DFT results

tetragonal MgSc₃Ru₂ (space group P4/mmm)
functional: DFT-PBEsol
atomic volume: 18.4 A^3/atom

orthorhombic Sr₃PSb (space group Pmmn)
functional: DFT-PBEsol
atomic volume: 33.3 A^3/atom